Simulation summary

BaLaCu10 (Pmmm) by GGA-PBEsol => volume 16 A^3/atom
ZrSe3 (P21/m) by vdW-DF-cx => heat of formation -1.1 eV per atom